r²SCAN predicts that H at an interstitial site in amorphous In-Ga-Zn oxide (In:Ga:Zn = 5:1:6 at. ratio) (site-averaged) (remark: a learned potential made the glass; not checked against measurements; in r2SCAN it would probably ionise first at some sites) has a minimum single-hop migration barrier of H among metal sites, q = -1 of 0.78 eV.

DD-PBE0 gives substitutional H on an O site (H_O) in low-density amorphous InGaZnO4 (5.53 g/cm³) (site-averaged) (remark: a learned potential made the glass; not checked against measurements) a minimum single-hop migration barrier of H among metal sites, q = +1 of 1.49 eV and an easiest single-hop barrier for conversion of metal-bound hydrogen to hydroxyl, charge state +1 of 1.22 eV.

HISS gives an O vacancy holding two H in amorphous In-Zn oxide (In:Zn = 1:2) (mean over sites) (remark: a learned potential made the glass; not checked against measurements) a minimum single-hop migration barrier of H among metal sites, q = 0 of 0.78 eV.

DD-PBE0 gives a V_O filled by two H in amorphous In-Ga-Zn-O, In:Ga:Zn = 1:1:4 (site-averaged) (remark: a learned potential made the glass; not checked against measurements; a larger cell would probably lower r2SCAN's barrier at some sites) a H2 formation barrier from two metal-bound H (lowest single hop, charge state 0) of 1.69 eV.

HSE gives H at an interstitial site in amorphous In-Ga-Zn oxide (In:Ga:Zn = 1:3:6 at. ratio) (avg. of 6 sites, 1 Ga + 1 Zn around the O of the OH group) (remark: a learned potential made the glass; not checked against measurements) a minimum single-hop proton migration barrier to another O, q = +1 of 0.83 eV.